When HfPdAu (#107) is calculated with PET-OMat-S (machine-learned potential), the volume per atom is 18 A^3/atom.
When TiCo (Pm-3m) (-3.6% uniaxial strain along [111]) is calculated with WC, the volume per atom is 13 A^3/atom.